{"compound": "in-plane Rh-vacancy migration at the Σ3(112)[1-10] symmetric tilt GB in RhAl (CsCl type)", "method": "RPBE", "remark": "not checked against measurements", "defect formation energy at the boundary minus that of the same defect in bulk RhAl [eV]": -0.12}